intermetallic Rh₂Ir₅Pt (C222) | HSE06 | DOS within ~0.4 eV of EF 0.776 states/eV per atom | VRH shear modulus G 215.7 GPa | VRH-averaged elastic modulus E 539.2 GPa | frequency of the highest optical mode at Γ in the computed cell 227.9 cm-1 | mixing enthalpy with respect to I4/mmm RhPt₃ and I4/mmm RhIr₃ 13.51 meV atom⁻¹ | Poisson's ratio (Voigt–Reuss–Hill average) 0.250
intermetallic Pd₉AgSn₂ (P4/mmm) | r2SCAN | DOS within ~0.4 eV of EF 0.718 states/eV per atom
intermetallic CoPdNi₁₀ (Imm2), neutral Ni monovacancy (site 4 of 7), 36-atom cell | r2SCAN | DOS within ~0.4 eV of EF 1.263 states/eV per atom | electron spin polarization in an energy window around EF -76.46 % | total spin moment ms of the cell 28.13 Bohr magnetons | max. atomic spin moment ms 2.087 Bohr magnetons
NbGeTe₄ (Cmc2₁) | rVV10 | DOS within ~0.4 eV of EF 0.474 states/eV per atom
Mn5Si3-type Y₅Si₃, Y-site Pd (8-fold site), 5% Pd | HISS | DOS within ~0.4 eV of EF 0.336 states/eV per atom
zirconium tantalum carbide ZrTaC (P2/m) | r2SCAN+SOC | DOS within ~0.4 eV of EF 0.568 states/eV per atom
lanthanum iridium copper phosphide La₂Ir₄CuP₃ (P4̄m2), P-site Sb (5-fold site), 1 in 9 | r2SCAN | DOS within ~0.4 eV of EF 0.395 states/eV per atom
Pd4Ni5 (I4/mmm) | HISS | DOS within ~0.4 eV of EF 0.240 states/eV per atom | electron spin polarization in an energy window around EF -17.67 % | max. atomic spin moment ms 0.995 Bohr magnetons
L12 CoPt₃, Pt-site Ta, 1 in 24 | HSEsol | DOS within ~0.4 eV of EF 0.460 states/eV per atom | electron spin polarization in an energy window around EF -2.81 % | max. atomic spin moment ms 2.491 Bohr magnetons
iron cobalt silicide Fe₆CoSi (P4/mmm), neutral Co monovacancy, 32-atom cell | PBEsol | DOS within ~0.4 eV of EF 0.910 states/eV per atom | electron spin polarization in an energy window around EF -11.39 % | total spin moment ms of the cell 55.51 Bohr magnetons | max. atomic spin moment ms 2.347 Bohr magnetons
intermetallic CrFeRh₁₄ (P4/mmm), neutral antisite Fe on the Rh sublattice (site 2 of 5), 32-atom cell | r2SCAN | DOS within ~0.4 eV of EF 1.123 states/eV per atom | electron spin polarization in an energy window around EF 12.91 % | total spin moment ms of the cell 13.66 Bohr magnetons | max. atomic spin moment ms 3.432 Bohr magnetons
Cu₂SiTe₄ (I4̄2m), Te-site I, 12.5% I | WC | DOS within ~0.4 eV of EF 0.539 states/eV per atom
cubic tantalum monocarbide | vdW-DF3-opt1 | DOS within ~0.4 eV of EF 0.319 states/eV per atom
Sc₅GeS₅ (C2/m) | BEEF-vdW | DOS within ~0.4 eV of EF 0.240 states/eV per atom
MgLa4N (P-1), C substituting for N, 1 in 6 | HSE06 | DOS within ~0.4 eV of EF 0.829 states/eV per atom
cubic perovskite BaNbO₃ (Pm3̄m), Ba-site Cs, 1 in 8 | optB86b-vdW | DOS within ~0.4 eV of EF 0.270 states/eV per atom